Simulation summary

Formula  Symmetry  System  Theory  Computed band gap [eV]
hexagonal C1 Sb1 V2  P6$_3$/mmc  +4.5% biaxial (0001) strain at constant perpendicular cell length  r2SCAN  0.0
hexagonal Bi1 P2 Sc3  P6$_3$/mmc  -3% axial strain in the [0001] direction  HSE06  0.0